nickel substituted for scandium at the coincidence-site-lattice (CSL) interface of Al3Sc(111) and Ti(0001), one solute per 0.87 nm² of interface, lattice-matched at 1:4 surface cells with a 0° twist, mismatch strain of -1.6% and -1.6% taken up by Ti / DFT-r2SCAN (remark: not checked against measurements; an idealized interface, with no sites tried inside the Ti) / solute binding energy at the most stable site relative to a substitutional site in bulk Al3Sc, negative if bound: -1.07 eV
the gas-phase protolysis GaF3 + PH3 → Ga(PH2)F2 + HF / transition-state theory with Eckart tunneling on ωB97M-V//ωB97X-D3(BJ) (remark: this method missed its lab check on rates) / log10 of the ratio of reaction rate to collision rate at 100 °C in the high-pressure limit: -9.4 / log10 of the ratio of reaction rate to collision rate at 200 °C in the high-pressure limit: -8.3 / log10 of the ratio of reaction rate to collision rate at 300 °C in the high-pressure limit: -7.5 / log10 of the ratio of reaction rate to collision rate at 400 °C in the high-pressure limit: -6.9
β-Si3N4(0001) with 6.0 NH2 and 6.0 NH per nm², band of the symmetric N-H stretch of NH2 bonded to Si (one mode per cell) at the reacting site after the step Ru(chd)(CO)3 → Ru(chd)(CO)2* + CO (chd = 1,3-cyclohexadiene), 1.5 nm² cell / r2SCAN+rVV10 (remark: not checked against measurements; the product may have lower forms) / infrared band strength per cell for out-of-plane polarisation: 0.6 km/mol
the aqueous cleavage of the Si-H bond of Si(OSiH3)3-H (a cluster model of silicon's native oxide) by water (helped by ethylenediamine), 3 further explicit waters, etchant at 1 mol/L, associative path / ωB97M-V/SMD//B3LYP-D4 (remark: this method missed its lab check) / electronic energy of the first saddle point (Si–O bond making with H transfer) relative to the separated-reactant asymptote: -18.0 kJ mol⁻¹ / electronic energy of the second transition state relative to the separated reactants (Si-H breaks and 2 H transfers): 5.8 kJ/mol
luzonite Ga0.75Al0.25As, H interstitial defect, ordered alloy / DD-RSH-CAM / nearest-neighbor H-As distance (charge state +1): 1.51 Å / nearest-neighbor H-Al distance (charge state -1): 1.70 Å
sulfur interfacial diffusion at the coincidence-lattice interface of Rh(111) against Al-terminated Al2O3(0001) in its α phase, commensurate 3:1 interface supercell, rotated 30°, Al2O3 strained -2.2%/-2.2% / RPBE (remark: the same calculation in r2SCAN missed its lab check; an idealized interface; the cell's two interfaces act on each other across the thin layer) / sum of migration energy along [-101] and any defect formation energy: 1.42 eV / sum of migration energy along [1-21] and any defect formation energy: 1.42 eV / activation energy difference relative to bulk diffusion, along the easiest direction: -0.65 eV / effective boundary activation energy with segregation, Qgb + E_seg, minus the bulk activation energy (lowest-Q direction): -1.78 eV
baddeleyite (zirconia), Tc on the Zr site, M_tot = 2 μ_B at q = -3, M_tot = 1 μ_B at q = -4, metastable state at q = -3 / DFT-r2SCAN (remark: one charge is never the lowest (negative U); from an extrapolated curve; such values missed their lab check) / E_rel (q = -4, from the q = -3 geometry): 1.62 eV
B-niobium pentoxide (C2/c), Ce on the Nb site / DFT-r2SCAN / nearest-neighbor Ce-O distance (charge state -2): 2.13 Å / displacement of Ce from the lattice site in charge state -2: 0.11 Å